First-principles data

r2SCAN+rVV10 gives C12H24Al2F12N24Zn3 (space group R-3, #148) an atomic volume of 10.1 A^3/atom. r²SCAN gives Ag2IrLa6 (space group P21/c, #14) a ⟨q_Bader⟩(La) of 0.89 e, a ⟨q_Bader⟩(Ir) of -2.05 e and a ⟨q_Bader⟩(Ag) of -1.66 e.